DFT results

| compound | space group | case | measured | theory | remark | result |
|---|---|---|---|---|---|---|
| Ga₃PAs₂ | Imm2, orthorhombic | N replacing P, 1 out of 5 | - | HSE06@PBE | - | theoretical largest spacing between adjacent energy levels near the Fermi level 1.206 eV; theoretical HOMO-LUMO energy gap ΔEHL 1.206 eV |
| Rb₂PbCl₆ | Fm3̄m, cubic | Bi replacing Pb, 1 out of 4 | - | mBJ | - | theoretical largest spacing between adjacent energy levels near the Fermi level 3.515 eV; theoretical HOMO-LUMO energy gap ΔEHL 0.534 eV |
| antifluorite K2Se | Fm-3m | neutral Se interstitial, 24-atom cell | - | HSE06@PBE | - | theoretical largest spacing between adjacent energy levels near the Fermi level 2.336 eV; theoretical HOMO-LUMO energy gap ΔEHL 2.336 eV |
| shandite-type Rh₃Pb₂Se₂ | - | Mn replacing Pb (6-fold site), 1 out of 8 | - | HSE03 | - | M_tot per cell 5.07 Bohr magnetons; maximum atom-resolved spin moment 4.555 Bohr magnetons |
| MgZnO2 | R3m | neutral O vacancy (next to 1 Mg and 3 Zn), 28-atom cell | Mg0.5Zn0.5O (alloy): band gap = 4.5 eV (film, metastable solid solution) | GGA-PBE | - | theoretical largest spacing between adjacent energy levels near the Fermi level 2.252 eV; theoretical HOMO-LUMO energy gap ΔEHL 2.252 eV |
| MgZn₂O₃ | P3m1, trigonal | neutral Mg interstitial, biaxial ε∥ = +0.75% in (0001) ({111} in cubic indices), 24 atoms/cell, μi from the pure elements | - | GGA-PBE | - | defect formation energy 1.66 eV |
| rock-salt SnSb | Fm-3m | (001) surface, 15.5 Å film | - | GGA-PBE | doubtful | density of states within about 0.2 eV of the Fermi energy 0.549 states/eV per atom |
| CuNbO₃ | R3̄c, rhombohedral | Mo replacing Nb, 1 out of 8 | - | PW91 | doubtful | M_tot per cell 0.327 Bohr magnetons; maximum atom-resolved spin moment 0.169 Bohr magnetons |